Calculations on rhombohedral KAlCr2O8 [R-3] with r2SCAN yield a mean atomic volume of 13.4 A^3/atom.
With HSE06, we obtain for tetragonal Ba2SiP4 [I-42d] a calculated minimum direct band gap of 1.95 eV.
With r²SCAN+rVV10, we obtain for orthorhombic AuAs [P212121] a mean atomic volume of 20.6 A^3/atom.
With r2SCAN, we obtain for tetragonal TiFeCoGe [P4/nmm] a density ρ of 7.98 g/cm^3, a formation energy with respect to competing phases of 73 meV/atom, a cohesive energy of 4.87 eV atom⁻¹ and a DOS(E_F) of 0.26 per eV per atom.